{"compound": "perovskite cesium cadmium fluoride", "system": "+1.2% uniaxial deformation along [001]", "method": "DFT (r2SCAN)", "calculated smallest direct gap [eV]": 5.203}